reaction Ru(dmbd)(CO)3* → Ru(CO)3* + dmbd* on Al-terminated RuAl(100) precovered with 4.3 C2H5 per nm², 1.61 nm² cell, dmbd: 2,3-dimethylbutadiene by optB88-vdW//rev-vdW-DF2 (remark: the same calculation in rev-vdW-DF2 missed its lab check on clean surfaces' barriers; a lower path may have been missed; DFT didn't follow the whole path) => activation energy from the adsorbed reactant 1.45 eV, energy of the activated complex relative to the reactant in the gas phase 0.65 eV
reaction Ru(cod)(CO)3* → Ru(cyclo[CCH2CH2CHCHCH2CH2CH])(CO)3* + H* on Ru(0001) precovered with 7.5 NH per nm², 1.59 nm² cell, cod: 1,5-cyclooctadiene by r2SCAN+rVV10//rev-vdW-DF2 (remark: the same calculation in rev-vdW-DF2 missed its lab check on clean surfaces' barriers; it may split as it lands; the layer has a lower arrangement that the search missed; the barrier may be too high, as the path starts above the reactants' lowest state; the saddle has no imaginary mode on a rigid slab) => activation energy from the adsorbed reactant 1.06 eV
the reaction MoO2I2* → MoOI2* + O* on Mo(321) precovered with 12.6 NH per nm², 1.11 nm² cell by optB88-vdW//rev-vdW-DF2 (remark: the same calculation in rev-vdW-DF2 missed its lab check on clean surfaces' barriers; it may split as it lands; the barrier may be too high, as the path starts above the reactants' lowest state; the layer rearranges into a higher form than its reference, and a lower one may exist) => activation energy from the adsorbed reactant 1.10 eV
the reaction Ni(tmeda)(C2H4)Cl* → Ni(tmeda)Cl* + C2H4* on Al-terminated Ni2Al3(10-11), tmeda: tetramethylethylenediamine by optB88-vdW//rev-vdW-DF2 (remark: the same calculation in rev-vdW-DF2 missed its lab check; the saddle has no imaginary mode on a rigid slab; the top lies below the separated reactants or products) => activation energy from the adsorbed reactant -0.03 eV
scission of surface-bound CCHCC into surface-bound CHC and C2 on Ir(100) by optB88-vdW//rev-vdW-DF2 (remark: the same calculation in rev-vdW-DF2 missed its lab check) => activation energy from the adsorbed reactant 1.43 eV
CH3OH* → CH3* + OH* on CH2CHCH2-precovered Rh(211) (2.8 CH2CHCH2/nm²), slab area 1.07 × 10⁻¹⁴ cm² per cell by RPBE//rev-vdW-DF2 (remark: the reactant is unbound in this method, so this means little) => activation energy from the adsorbed reactant 1.94 eV
*Al(N(CH3)2)3Cl → *Al(N(CH3)2)2Cl + *N(CH3)2 on NiAl(100) (Al-terminated) by RPBE//rev-vdW-DF2 => activation energy from the adsorbed reactant 0.70 eV
the reaction Al(CH3CH(CH2)CH3)(dmap)* → Al(dmap)* + CH3CH(CH2)CH3* on Al/Cu-terminated η2-CuAl(001) (axes b < c < a), dmap: 1-dimethylamino-2-propoxide by rev-vdW-DF2 (remark: this method missed its lab check) => activation energy from the adsorbed reactant 0.88 eV
reaction Ti(CH3CH(CH3)O)* → Ti(CH3C(CH3)O)* + H* on Si/Ti-terminated C54-TiSi2(131) (axes a < b < c) by r2SCAN+rVV10//rev-vdW-DF2 (remark: the same calculation in rev-vdW-DF2 missed its lab check) => activation energy from the adsorbed reactant 1.01 eV
elementary step Mo(NH3)(PF3)* → Mo(NH3)* + PF3* on the Mo/N termination of β-Mo2N(001) by optB88-vdW//rev-vdW-DF2 (remark: the same calculation in rev-vdW-DF2 missed its lab check; only an estimate, as no saddle converged; the top lies below the separated reactants or products) => activation energy from the adsorbed reactant -0.03 eV
CHCNH* dissociating to CHCN* + H* on Al/Cu-terminated θ-CuAl2(101) by optB88-vdW//rev-vdW-DF2 (remark: the same calculation in rev-vdW-DF2 missed its lab check) => activation energy from the adsorbed reactant 1.18 eV
splitting of surface-bound HfNCl into surface-bound HfCl and one nitrogen adatom on the hafnium/nitrogen-terminated (100) face of HfN by optB88-vdW//rev-vdW-DF2 (remark: the same calculation in rev-vdW-DF2 missed its lab check) => activation energy from the adsorbed reactant 3.18 eV
Co(0001): SiH2OC(CH3)(CHC(CH3)(O))* -> SiHOC(CH3)(CHC(CH3)(O))* + H* by rev-vdW-DF2 (remark: this method missed its lab check; the barrier may be far too high, as the path may not begin at the reactant's lowest pose) => activation energy from the adsorbed reactant 0.27 eV
CH2C(CH2)NCHCH* → CH2C(CH2)N* + C2H2* on the Ni/Si-terminated NiSi(010) surface (b < a < c) by RPBE//rev-vdW-DF2 => activation energy from the adsorbed reactant 0.85 eV
the reaction SiH3N(CH3)2* → SiH2N(CH3)2* + H* on Si-terminated CoSi2(111) precovered with 3.4 acac per nm², 1.49 nm² cell, acac: acetylacetonate by RPBE//rev-vdW-DF2 (remark: the surface itself rearranges; the layer rearranges into a lower form than its reference; an adsorbed state may be short-lived; it may split as it lands; the layer has a lower arrangement that the search missed; counts from the reactant's rearranged layer; the top may be too high, as its layer is in a higher form than the reactant's; the reactant is unbound in this method, so this means little) => activation energy from the adsorbed reactant 2.96 eV
the reaction SiFI3* → SiI3* + F* on Mo/Si-terminated tetragonal MoSi2(110) by optB88-vdW//rev-vdW-DF2 (remark: the same calculation in rev-vdW-DF2 missed its lab check; the saddle has no imaginary mode on a rigid slab; it probably has a faster way to split; an earlier saddle may be higher) => activation energy from the adsorbed reactant 0.61 eV, energy of the activated complex relative to the reactant in the gas phase -2.52 eV